First-principles data

crystal  system  method  remark  core-electron binding energy shift ΔCEBE of O 1s from the O mean in the defect-free film [eV]
amorphous phase of In-Ga-Zn-O with 5:1:3 cation stoichiometry  O atom (neighbours Ga at 1.82 Å (which has 4 O), In at 2.19 Å (6 O), In at 2.21 Å (6 O); 2.72 Å from the defect) at an O vacancy holding one H (charge +1; as H on metal; the missing O was bonded to 2 In and 1 Zn; nearest metals In at 2.1 Å, In at 2.1 Å, Zn at 2.2 Å, In at 3.2 Å and Zn at 3.2 Å)  LAK ΔSCF on r²SCAN geometries  not checked against measurements; a learned potential made the glass; without the cell's charged background, about 0.2 eV higher per unit of positive charge  0.23